Simulation summary

| Crystal | Case | Theory | Remark | Energy change on adsorption of the intact molecule (negative if bound) [eV] |
|---|---|---|---|---|
| amorphous HfO2 film surface with an areal OH density of 6.7/nm² | tris(methylcyclopentadienyl)yttrium adsorbed on a full inhibitor layer of (dimethylamino)trimethylsilane (bound by SiMe3(NMe2) + H* → SiC3H9* + C2H7N; 2.5 per nm²), less one molecule per cell,, surface cell area 1.19 nm² | HSE06-D3(BJ)//r2SCAN+rVV10 | not checked against measurements; one patch of a glass that a learned potential made | -1.25 |